First-principles data

Compound, Space group, Theory, Mass density [g/cm^3], Energy relative to competing phases [meV atom⁻¹], Cohesive energy [eV atom⁻¹]
PdSi4O9N2, P-1, r2SCAN+rVV10, 2.93, 125, 5.93